First-principles data

ruthenium (Ru) (P6_3/mmc), pair of substitutional manganese (replacing ruthenium) and interstitial hydrogen atoms, 96-site supercell, pair separation 1.91 Å, 4 common host neighbors, H coordinated by 5 Ru by r2SCAN → shortest H-Ru distance 1.92 Å